DFT results

Task: estimate the r2SCAN+SOC result for hexagonal YZnSb [P6$_{3}$/mmc, #194].
Answer: volume 23.1 Å³ per atom